crystal & symmetry & method & result \\
\hline
NdTl₃ & Pm3̄m & r²SCAN & Drude plasma energy 6.0 eV; RMS Fermi speed 0.89 ×10⁶ m/s; ω_log 7.3 meV; Allen–Dynes root-mean-square phonon frequency ω2 8.5 meV; product λ⟨ω²⟩ of electron-phonon coupling strength and mean-square phonon energy 42 meV²; energy below which phonons contribute 50% of the EPC constant λ 7.2 meV \\
PrZn₃ & Pnma & r²SCAN & Drude plasma energy 3.2 eV; RMS Fermi speed 0.35 ×10⁶ m/s; spin-summed density of states at the Fermi energy 0.65 per eV per atom; EPC constant λ 0.82; transport EPC parameter 0.85; phonon energy ħω where cumulative λtr(ω) reaches λtr/2 9.6 meV \\
Y₄ZnS₃ & I4/mmm & r²SCAN & Drude plasma energy 2.5 eV; RMS Fermi speed 0.43 ×10⁶ m/s; spin-summed density of states at the Fermi energy 0.29 per eV per atom; EPC constant λ 0.18; transport EPC parameter 0.20; phonon energy ħω where cumulative λtr(ω) reaches λtr/2 19 meV \\
Ni₂AuGe₄ & R3̄m & r²SCAN & Drude plasma energy 5.8 eV; RMS Fermi speed 0.78 ×10⁶ m/s; spin-summed density of states at the Fermi energy 0.33 per eV per atom; EPC constant λ 0.40; transport EPC parameter 0.41; phonon energy ħω where cumulative λtr(ω) reaches λtr/2 13 meV \\
YRu4B4 & I41/acd & GGA-PBEsol & Drude plasma energy 2.3 eV; RMS Fermi speed 0.16 ×10⁶ m/s; ω_log 24 meV; Allen–Dynes root-mean-square phonon frequency ω2 36 meV; product λ⟨ω²⟩ of electron-phonon coupling strength and mean-square phonon energy 880 meV²; energy below which phonons contribute 50% of the EPC constant λ 22 meV \\
Nb2Cr3Al & R-3m & r²SCAN & ωp (E ∥ a) 4.4 eV; Drude plasma energy ħω_p in the c direction 3.9 eV \\
ErIr₃B₂ & P6/mmm & r²SCAN & ωp (E ∥ a) 3.3 eV; Drude plasma energy ħω_p in the c direction 6.0 eV \\
A15 Nb₃Te & - & r²SCAN & Drude plasma energy 4.6 eV; RMS Fermi speed 0.54 ×10⁶ m/s; spin-summed density of states at the Fermi energy 0.51 per eV per atom; EPC constant λ 0.62; transport EPC parameter 0.64; phonon energy ħω where cumulative λtr(ω) reaches λtr/2 19 meV \\
Y3Sc2Cu3 & Immm & r²SCAN & ωp (E ∥ a) 3.9 eV; plasma energy ħω_p in the b direction 3.6 eV; Drude plasma energy ħω_p in the c direction 2.7 eV \\
Ta₅As₄ & I4/m & r²SCAN & Drude plasma energy 2.6 eV; RMS Fermi speed 0.40 ×10⁶ m/s; spin-summed density of states at the Fermi energy 0.30 per eV per atom; EPC constant λ 0.31; transport EPC parameter 0.30; phonon energy ħω where cumulative λtr(ω) reaches λtr/2 16 meV \\
HfPtAl & P6̄2m & PBEsol + SOC & ωp (E ∥ a) 1.4 eV; Drude plasma energy ħω_p in the c direction 4.7 eV \\
Y₂RuPd & P4/mmm & r²SCAN & ωp (E ∥ a) 2.6 eV; Drude plasma energy ħω_p in the c direction 5.2 eV \\
YMgAg & P-62m & r²SCAN & Drude plasma energy 3.8 eV; RMS Fermi speed 0.40 ×10⁶ m/s; spin-summed density of states at the Fermi energy 0.81 per eV per atom; EPC constant λ 0.41; transport EPC parameter 0.44; phonon energy ħω where cumulative λtr(ω) reaches λtr/2 12 meV \\
YCu₄Al & Cmmm & r²SCAN & Drude plasma energy 6.1 eV; RMS Fermi speed 0.68 ×10⁶ m/s; ω_log 16 meV; Allen–Dynes root-mean-square phonon frequency ω2 20 meV; product λ⟨ω²⟩ of electron-phonon coupling strength and mean-square phonon energy 130 meV²; energy below which phonons contribute 50% of the EPC constant λ 15 meV \\
LaCuSi & P6₃/mmc & r²SCAN & ωp (E ∥ a) 2.7 eV; Drude plasma energy ħω_p in the c direction 1.4 eV \\
ScCuGa₂ & Cmcm & r²SCAN & ωp (E ∥ a) 4.0 eV; plasma energy ħω_p in the b direction 4.7 eV; Drude plasma energy ħω_p in the c direction 3.8 eV \\
YHf2N3 & P-3m1 & PBEsol + SOC & Drude plasma energy 6.8 eV; RMS Fermi speed 0.93 ×10⁶ m/s; ω_log 31 meV; Allen–Dynes root-mean-square phonon frequency ω2 42 meV; product λ⟨ω²⟩ of electron-phonon coupling strength and mean-square phonon energy 940 meV²; energy below which phonons contribute 50% of the EPC constant λ 26 meV \\
MoP & I41md & r²SCAN & Drude plasma energy 4.6 eV; RMS Fermi speed 0.43 ×10⁶ m/s; ω_log 26 meV; Allen–Dynes root-mean-square phonon frequency ω2 30 meV; product λ⟨ω²⟩ of electron-phonon coupling strength and mean-square phonon energy 520 meV²; energy below which phonons contribute 50% of the EPC constant λ 24 meV \\
CaZn₂ & Imma & r²SCAN & ωp (E ∥ a) 5.1 eV; plasma energy ħω_p in the b direction 4.2 eV; Drude plasma energy ħω_p in the c direction 4.7 eV \\
A15 Nb₃Pt & Pm3̄n & r²SCAN & Drude plasma energy 2.8 eV; RMS Fermi speed 0.18 ×10⁶ m/s; ω_log 13 meV; Allen–Dynes root-mean-square phonon frequency ω2 16 meV; product λ⟨ω²⟩ of electron-phonon coupling strength and mean-square phonon energy 570 meV²; energy below which phonons contribute 50% of the EPC constant λ 12 meV \\
Hf₂AsP & P6₃/mmc & r²SCAN & Drude plasma energy 3.1 eV; RMS Fermi speed 0.57 ×10⁶ m/s; ω_log 15 meV; Allen–Dynes root-mean-square phonon frequency ω2 21 meV; product λ⟨ω²⟩ of electron-phonon coupling strength and mean-square phonon energy 81 meV²; energy below which phonons contribute 50% of the EPC constant λ 14 meV \\
HoPtAl & Pnma & r²SCAN & ωp (E ∥ a) 4.0 eV; plasma energy ħω_p in the b direction 4.0 eV; Drude plasma energy ħω_p in the c direction 2.9 eV \\
MoSi2-type Ti₂Zn & - & r²SCAN & Drude plasma energy 3.9 eV; RMS Fermi speed 0.32 ×10⁶ m/s; ω_log 17 meV; Allen–Dynes root-mean-square phonon frequency ω2 22 meV; product λ⟨ω²⟩ of electron-phonon coupling strength and mean-square phonon energy 290 meV²; energy below which phonons contribute 50% of the EPC constant λ 20 meV \\
Mg₂RhAu & P4/mmm & r²SCAN & ωp (E ∥ a) 5.4 eV; Drude plasma energy ħω_p in the c direction 5.3 eV \\